Compound & Symmetry & Case & Method & Result \\
\hline
tetragonal BaNiO5PdY & P4mm & on the lattice of BaYCuNiO5 & vdW-DF & near-Fermi-level density of states (DOS, window half-width ≈ 0.2 eV) 0.263 states/eV per atom \\
tetragonal Co-Pt-Al compound Co4PtAl5 & P4/mmm & +1.6% biaxial strain in the (001) plane & SG4 & near-Fermi-level density of states (DOS, window half-width ≈ 0.2 eV) 0.504 states/eV per atom; strain energy 5.083 meV per atom; average in-plane stress (tensile positive) 3.985 GPa \\